molybdenum disulfide, sulfur recoil atom, 2H polytype, bonded to 3 Mo, 150-atom cell at 0 K, at r2SCAN+rVV10's lattice, kicked along [0.7 0.3 -1 0.48], 31° from pointing at a bonded neighbour, on a line that passes 0.8 Å from the S atom 4.4 Å ahead, one trajectory after a recoil of 51.4 eV / HSE06 on r²SCAN geometries (remark: not checked against measurements) / stored energy of the relaxed damage: 6.20 eV
disilicon dinitride oxide, nitrogen recoil atom, sinoite structure, axes c < b < a, bonded to 3 Si, 200-atom cell at 0 K, kicked about 3° off [001], 63° from pointing at a bonded neighbour, on a line that passes 0.2 Å from the N atom 4.8 Å ahead, one trajectory after a recoil of 61.6 eV / RPBE on r²SCAN geometries (remark: not checked against measurements) / stored energy of the relaxed damage: 7.28 eV
HfO2, recoiling Hf atom, monoclinic baddeleyite structure, axes a < b < c, β = 99°, bonded to 7 O, 192-atom cell at 0 K, kicked about 3° off [010], 38° from pointing at a bonded neighbour, on a line that passes 1.3 Å from the O atom 1.6 Å ahead, one trajectory after a recoil of 42.8 eV / RPBE on r²SCAN geometries (remark: not checked against measurements) / stored energy of the relaxed damage: 12.77 eV